Computed values

## Σ5 (210)[001] symmetric tilt grain boundary in rutile SnO2
HSE06 hybrid DFT results
remark: from thin grains and few k-points, so it can be tenths of an eV off; the two grains' band edges are offset, which narrows the gap; may depend on the cell's size
calculated E_g: 2.77 eV
position of the highest occupied level relative to the bulk valence band edge: -0.01 eV
lowest unoccupied level minus the bulk CBM: -0.12 eV

## Mo(110), with half a layer of O in threefold hollows (2×1), C atom (in C4H10Ga; bonded to 3 H and C; one of 2 alike) of reacted GaEt3 (split into C4H10Ga (on O) and C2H5 (on Mo)), coverage 0.89 per nm²
r2SCAN ΔSCF on r2SCAN+rVV10 geometries results
remark: not checked against measurements; other products may be lower; the hole is probably overscreened in this small cell
ΔBE (C 1s, adsorbate-free surface WF added) vs. C bonded to 3 H and C in TEGa gas: -0.32 eV
final-state (screening) part of the C 1s shift (relative to C bonded to 3 H and C in gaseous GaEt3, after adding the adsorbate-free surface's work function): -1.47 eV

## aqueous cleavage of the Si-O bond of Si(OSi(OH)3)2F-OSi(OH)3 (a cluster model of SiO2) by OH⁻, associative attack at 1 molar etchant, with 3 more water molecules included explicitly
ωB97M-V/C-PCM//B3LYP-D4 results
remark: this method missed its lab check
Gibbs free energy barrier at 25 °C (largest rise from the reactants or any preceding minimum): 59.2 kJ/mol
log10 of the per-bond transition state theory rate in s⁻¹ at 25 °C in 1 M etchant: 2.4

## Sc + Nb system (two neutral atoms in free space), pair energy minus the sum of the isolated-atom energies, lowest state found
scalar-relativistic Hartree-Fock results
remark: not checked against measurements
pair potential V(r) at r = 1.2 Å: 53.15 eV
pair potential V(r) at r = 1.3 Å: 34.96 eV
pair potential V(r) at r = 1.4 Å: 23.00 eV
pair potential V(r) at r = 1.5 Å: 15.19 eV
pair potential V(r) at r = 1.6 Å: 10.21 eV
pair potential V(r) at r = 1.8 Å: 5.160 eV

## amorphous 3:1:2 indium-gallium-zinc oxide, O atom (bonded to 1 In and 2 Ga; to 1 In and 3 Ga without the defect; 2.12 Å from the defect) at an O vacancy (charge 0; the missing O was bonded to 2 In and 1 Ga; nearest metals In at 1.7 Å, In at 2.3 Å, Ga at 2.4 Å, Ga at 3.1 Å and Zn at 3.5 Å)
HSE06 on r2SCAN geometries results
remark: such values missed their lab check; a learned potential made the glass; it may ionize in a larger cell
NQCC C_Q for ¹⁷O: 3.77 MHz

## non-crystalline HfO2 with 6.7 surface OH groups per square nanometer, reaction O-H* + Hf(MeCp)2Me2 → O-Hf(MeCp)Me2* + MeCpH (Hf(MeCp)2Me2 = dimethylbis(methylcyclopentadienyl)hafnium), in-plane cell area 1.19 nm², pressure of the gas 10 Pa
transition-state theory on rev-vdW-DF2//r2SCAN+rVV10 results
remark: this method missed its lab check on sticking probabilities; a lower path may exist; crowded by its periodic images; one patch of a glass that a learned potential made; with estimated vibrations
log10(k/s⁻¹) from the adsorbed state at 250 °C: -0.1

## reaction GaHCl(g) + e⁻ → GaCl(g) + H⁻(g)
ωB97M-V//ωB97X-D3(BJ) results
remark: not checked against measurements
E_th (thermochemical, 0 K): 0.15 eV

## wurtzite Al0.67Sc0.33N:Zn (6.25% of cation sites) with compensating N vacancies (2.08% of N sites), stress-free, Al29Sc16Zn3N47 SQS supercell, one configuration
HSE06 hybrid DFT results
remark: not checked against measurements
lattice parameter a: 3.279 angstrom
unit-cell dimension along the c axis: 5.007 angstrom

## α-Al2O3(0001) following HF adsorption on the bare surface to θ = 7.3 nm⁻², removal of one surface atom as AlF3(g), 1.37 nm² supercell
RPBE//r2SCAN+rVV10 results
remark: not checked against measurements; a rebuilt layer, which a real surface needn't reach; an upper bound
E_removal (easiest site found, any ligands from the surface): 3.18 eV

## tetragonal Hf0.75Zr0.25O2 (P42/nmc), stress-free, Hf24Zr8O64 SQS supercell, one configuration
DFT (PBEsol) results
remark: not checked against measurements
average high-frequency dielectric constant ε_∞: 5.28

## cubic rhodium (Fm-3m, no. 225), one fluorine atom captured by a single vacancy, exposed to HF and H2 at 1 bar each, equilibrium vacancy population, compound formation suppressed
RPBE on rescaled r2SCAN geometries results
remark: not checked against measurements
log10 of the fluorine solubility (atoms per host atom) at 100 °C: -56.2
log10 of the fluorine solubility (atoms per host atom) at 400 °C: -32.3
log10 of the fluorine solubility (atoms per host atom) at 800 °C: -21.1

## 4H-silicon carbide (P63mc, no. 186), H–Ge defect pair (H(i)–Ge(Si)), 4H polytype, charge 0, spin 1/2, on the quasi-cubic site of Si, about Cs symmetry, nucleus: C with 4 Si at 1.89 to 1.91 Å and 1 H at 2.09 Å, 2.09 Å from the atom with the most spin
r2SCAN on HSE06 geometries results
remark: this charge is never the stable one
spin density integrated over the atom's Voronoi cell: 0.043 electrons